First-principles data

a-InGaZnO$_{4}$ cooled at a rate of 3 × 10¹² K/s, O atom (bonded to 1 In and 2 Ga; 3.71 Å from the defect) at interstitial H (charge -1; as H on metal; nearest metals Zn at 1.8 Å, In at 1.9 Å, Zn at 2.5 Å, In at 3.4 Å and Zn at 3.5 Å) / HSE06 on r²SCAN geometries (remark: such values missed their lab check; a learned potential made the glass; usually not the lowest form at this charge; includes a lasting rearrangement of the glass) / NQCC C_Q for ¹⁷O 4.34 MHz